* monoclinic HfO2, vacancy–vacancy complex (V_{Hf}–V_{O}), at the O site with 3 Hf neighbors (average distance 2.08 Å), spin moment 1 μB in the -1 charge state and 0 μB in the -2 charge state: HSE06 (remark: one charge is never the lowest (negative U); the carrier changes its orbital on the way; the host also self-traps holes; from an extrapolated curve; such barriers missed their lab check, and real ones can be far lower) hole capture barrier E_b (classical, CCD, initial charge state q = -2) 0.00 eV
* 4H-SiC [P63mc], As on Si's site next to P on C's site, on the hexagonal site of C and the quasi-cubic site of Si, net spin 0 μB at charge +2 and 1 μB at charge +1, in a metastable form at charge +2: HSE06 (remark: the same atoms are lower as another defect; one charge is never the lowest (negative U); the pair isn't bound at some charges; such barriers missed their lab check, and real ones can be far lower) hole capture barrier E_b (classical, CCD, initial charge state q = +1) 1.43 eV
* zinc blende GaAs [#216], arsenic–vacancy complex (As_{Ga}–V_{Ga}), total magnetic moment 2 μB for q = +1 and 1 μB for q = 0: HISS (remark: the same atoms are lower as another defect; the spin is unsure; from an extrapolated curve; such barriers missed their lab check, and real ones can be far lower) classical thermal barrier for electron capture from the 1D configuration-coordinate model, starting charge state +1 1.40 eV, hole capture barrier E_b (classical, CCD, initial charge state q = 0) 0.01 eV